Calculated properties

1. near-interface Si vacancy with 3 added H in an amorphous SiO2/amorphous InGaZnO4 stack, 1.8 Å from interface 1 on the amorphous SiO2 side: TASK (remark: one site in one model; shallow levels aren't counted; includes a wider rearrangement of the stack) preferred charge state for a Fermi level at the valence band top of amorphous InGaZnO4 3 e, thermodynamically stable charge state for EF at the a-InGaZnO4 CBM -1 e